According to r²SCAN+rVV10, C₁₀H₁₀N₈Ni in P-1 has a distance to the next valence band of its spin of 0.02 eV.
According to r2SCAN meta-GGA, RbCuInF₆ in Imma has a distance to the next valence band of its spin of 0.65 eV.
According to r²SCAN+U, Ba₃Fe₂Ta₆O₂₁ in C2/c has a distance to the next valence band of its spin of 0.01 eV.
At the r²SCAN+rVV10 level, LiTlOsBr₆ in P-31c shows a distance to the next valence band of its spin of 0.35 eV.
According to r2SCAN meta-GGA, Y₄Cu₆MnS₁₀ in P-1 has a distance to the next valence band of its spin of 0.01 eV.
At the r²SCAN+rVV10 level, Ra₂VS₄ in P2₁/m shows a distance to the next valence band of its spin of 0.00 eV.
According to r²SCAN+U+rVV10, LiTlMnI₄ in I-4 has a distance to the next valence band of its spin of 0.25 eV.
According to r²SCAN+U, CrVO4-type vanadium(III) orthophosphate has a distance to the next valence band of its spin of 0.00 eV.
According to r2SCAN meta-GGA, LiLuCu2F8 in I422 has a distance to the next valence band of its spin of 0.00 eV.
At the r²SCAN+U+rVV10 level, FeWO₄Cl in P4/nmm shows a distance to the next valence band of its spin of 0.00 eV.
According to r²SCAN+rVV10, BaOsCl6 in R-3m has a distance to the next valence band of its spin of 0.46 eV.
At the r²SCAN+U level, Ca₂CrSbO₆ in P2₁/m shows a distance to the next valence band of its spin of 0.02 eV.